DFT results

crystal & space group & method & E$_{mix}$ (ref. Ca$_2$AuO$_2$Cl and Sr$_2$AuO$_2$Cl, both R$\bar{3}$m) [meV atom⁻¹] \\
\hline
Sr$_3$CaAu$_2$O$_4$Cl$_2$ & Pm & HSE06 hybrid DFT & 7.080 \\